[PET-MAD-S 1.6 (machine-learned potential)] YHfSb (P4/nmm): bulk modulus = 77 GPa
[HSE06] intermetallic HfAg₂Zn (Fm3̄m, cubic): density of states within about 0.2 eV of the Fermi level = 0.310 states/eV per atom, mean Fermi velocity = 7.385 10⁵ m/s, shear modulus (Hill average) = 28.09 GPa, Young's modulus (Hill average) = 78.01 GPa, elastic constant C11 = 126.5 GPa, elastic constant C12 = 111.9 GPa
[GW (G0W0@PBE)] intermetallic MgTiIrAl (F4̄3m, cubic): theoretical band gap = 1.48 eV
[evGW@r²SCAN] chalcopyrite AgGaTe₂, -2.25% axial strain along [110] at fixed cross-section: theoretical smallest direct gap = 1.406 eV; vs measured: unstrained AgGaTe2 (chalcopyrite, I-42d): band gap 1.31 eV (300 K, direct)